At the DFT (r2SCAN) level, polar orthorhombic (Pca21) ZrO₂ with Sc on 6.25% of the cation sites and W on 3.12% of the cation sites (stress-free, Zr₂₉Sc₂WO₆₄ SQS supercell, one configuration) (remark: not checked against measurements) shows a mean optical permittivity of 5.08. According to transition-state theory on HSE06//r2SCAN+rVV10 with r2SCAN+rVV10's prefactor, a single H atom adsorbed on the bare (1̄11) surface of monoclinic ZrO₂ (remark: the same calculation in r2SCAN+rVV10 missed its lab check on barriers; it may desorb before it hops) has a rate per path of hopping in the easiest direction (25 °C) of 3.7e-16 s⁻¹, a rate per path of hopping in the easiest direction (100 °C) of 1.9e-10 s⁻¹, a rate per path of hopping in the easiest direction (250 °C) of 0.00062 s⁻¹ and a rate per path of hopping in the easiest direction (400 °C) of 2.5 s⁻¹. According to TASK on r2SCAN geometries, AlAs (F-43m) with Te on 3.12% of the As sites (6.8×10²⁰ cm⁻³) (periodic array of neutral dopants, at the undoped r2SCAN lattice, no spin-orbit coupling) (remark: not checked against measurements) has a Fermi level above the conduction band edge (undoped host with as many electrons in jellium) of 0.357 eV. According to r2SCAN+rVV10, interstitial Co in Mg3CdTe4 (P-43m) (an ordered alloy) has a distance from the Co atom to its nearest neighbour, Te (charge +2) of 2.67 Å, a distance from the Co atom to its nearest neighbour, Te (charge +1) of 2.70 Å and a distance from the Co atom to its nearest neighbour, Cd (charge -1) of 2.59 Å.